{"formula": "interfacial Ru replacing Cu in the CSL-matched θ-CuAl2/TiN (001)/(001) interface with Al-terminated θ-CuAl2", "case": "minimum-energy site, areal solute density 1/0.72 nm⁻², commensurate 1:4 surface cells, θ = 0°, ε(TiN) = 0.3%, 0.3%", "xc": "DFT (r2SCAN)", "remark": "an idealized interface, with no sites tried inside the TiN", "d_min(Ru-Al) at the Ru solute [angstrom]": 2.44, "d_min(Ru-Cu) at the Ru solute [angstrom]": 2.59, "d_min(Ru-Ti) at the Ru solute [angstrom]": 3.28, "q_Bader of the Ru solute [e]": -4.57, "site volume of the Ru solute from Voronoi tessellation [Å3]": 12.8}